Formula	System	Functional	Remark	Nuclear quadrupole coupling constant C_Q of ¹⁷O [MHz]
amorphous InGaZnO4 of low density (5.24 g/cm³)	O atom (bonded to 1 In, 1 Ga and 1 Zn at 1.84 to 2.08 Å), defect-free, quenched sample 6	r²SCAN with semicore states	such values missed their lab check; a learned potential made the glass	4.89